Formula & Symmetry & System & Theory & Remark & Defect formation enthalpy with the Fermi energy at midgap [eV] \\
\hline
Ba$_2$ZnN$_2$ & I4/mmm, no. 139 & oxygen substitutional on nitrogen (O$_{\mathrm{N}}$), in the growth that favours it most & r2SCAN with HSE06 band edges & further charges may be stable & 0.28 \\
Ba$_3$(BO$_3$)As & P6$_3$/mmc, no. 194 & potassium substitutional on barium (K$_{\mathrm{Ba}}$), site 4f at 1/3 2/3 0.6, in the growth that favours it most & r2SCAN with HSE06 band edges & further charges may be stable & -0.19 \\
hexagonal gallium nitride & - & potassium interstitial (K$_{\mathrm{i}}$), in the growth that favours it most & r2SCAN with HSE06 band edges & - & 7.56 \\
Hg$_2$GeO$_4$ & Fddd, no. 70 & germanium-on-mercury antisite defect (Ge$_{\mathrm{Hg}}$), in equilibrium with the phases into which the crystal would decompose & r2SCAN+rVV10 with HSE06 band edges & further charges may be stable & 0.99 \\
Sr2NdTaO6 & P21/c & W on Ta's site, in the growth that favours it most & r2SCAN with HSE06 band edges & further charges may be stable & -0.55 \\
beta-K2SO4-type barium orthosilicate & - & nitrogen substitutional on oxygen (N$_{\mathrm{O}}$), site 4c at 0.49 0.25 0.58, in the growth that favours it most & r2SCAN with HSE06 band edges & - & 1.32 \\
wolframite-type InVO4 & P2/c & Mo on V's site, in the growth that favours it most & r2SCAN with HSE06 band edges & further charges may be stable & -0.96 \\
Rb2Na3ReO6 & C2/m & interstitial Rb, in the growth that favours it most & r2SCAN with HSE06 band edges & further charges may be stable & 0.05 \\